Computed values

With r2SCAN + spin-orbit coupling, we obtain for conduction-band electrons in orthorhombic diantimony trisulfide a Seebeck coefficient S at T = 600 K and doping concentration 1e+18 cm⁻³ of -607 uV/K, a Seebeck coefficient S at T = 600 K and doping concentration 1e+19 cm⁻³ of -409 uV/K, a Seebeck coefficient S at T = 600 K and doping concentration 1e+20 cm⁻³ of -214 uV/K and a Seebeck coefficient S at T = 600 K and doping concentration 1e+21 cm⁻³ of -50 uV/K. With r2SCAN, we obtain for chalcopyrite CuAlSe2 (I-42d) (at 300 K) a median heat-carrier MFP of 150 nm, a thermal-conductivity-weighted median phonon group velocity of 2.5 km s⁻¹ and a median τph (heat carriers) of 53 ps.